First-principles data

According to r2SCAN meta-GGA, TaNb₄S₄ [Cm] (non-spin-polarized) has an enthalpy of formation of -0.97 eV/atom.
According to r2SCAN meta-GGA, Co₈Ir₁₅Zn₉ [P6̄m2] has an enthalpy of formation of -0.08 eV/atom.
At the r2SCAN meta-GGA level, NaCu₅ [P6/mmm] shows an enthalpy of formation of 0.09 eV/atom.
At the HSE06 hybrid DFT level, LaYI₂Cl₄ [C2] shows an enthalpy of formation of -2.25 eV/atom.
At the r2SCAN meta-GGA level, Hf₃Si₂N₆ [P6₃/mmc] shows an enthalpy of formation of -1.51 eV/atom.
At the r²SCAN+rVV10 level, Ti₂Bi₂N [R3̄m] shows an enthalpy of formation of -0.88 eV/atom.
At the r²SCAN+U level, NiMo2O7 [P21] shows an enthalpy of formation of -1.75 eV/atom.
According to r2SCAN meta-GGA, Ca12Te4O25 [P1] has an enthalpy of formation of -2.52 eV/atom.